DFT results

HSE06 predicts that CaBeVN3 (space group P21) has a formation enthalpy of -1.12 eV per atom. r2SCAN predicts that monoclinic ZnMg$_{4}$O$_{5}$ (space group No. 12) has a magnetic moment of 0.00 Bohr magnetons per atom. r2SCAN+rVV10 predicts that Cs2PdSe4 (space group I-42d) has a computed lowest direct bandgap of 0.94 eV. r2SCAN gives Cu2ZnTcO6 (space group Cmmm) a ρ of 6.19 g cm⁻³, a signed distance to the hull of all other phases (positive above) of 321 meV per atom, an E$_{coh}$ of 4.19 eV per atom and a N(E$_{F}$) of 0.26 per eV per atom. the learned potential PET-MAD gives tetragonal NbCsO$_{3}$ (space group No. 99) a ΔE$_{MLIP}$ (lowest alternative structure found minus the crystal, both MLIP-relaxed only) of -3 meV per atom. r2SCAN predicts that LaGdAu2Ge2 (space group P3m1) has a compression modulus of 91 GPa. r2SCAN+rVV10 fit to orders, mean field gives monoclinic VCrF$_{4}$ (space group No. 12) (transition: Néel) a mean-field T_N from exchange constants fitted to magnetic orderings of 41 K. r2SCAN gives orthorhombic CoNpB$_{4}$ (space group No. 55) a formation enthalpy of -0.53 eV per atom. G0W0 from r2SCAN predicts that orthorhombic La$_{2}$LiHO$_{3}$ (space group No. 71) has an offset of the lowest direct bandgap above the fundamental bandgap in one-shot GW before excitonic corrections of 0.76 eV. r2SCAN gives monoclinic AlRb$_{3}$O$_{3}$ (space group No. 12) a cell volume per atom of 19.4 Å^3/atom. r2SCAN predicts that tetragonal Ti$_{2}$RaOTe$_{2}$ (space group No. 123) has a cell volume per atom of 24.2 Å^3/atom. r2SCAN gives GdPt2Pb (space group P63/mmc) a cell volume per atom of 21.4 Å^3/atom.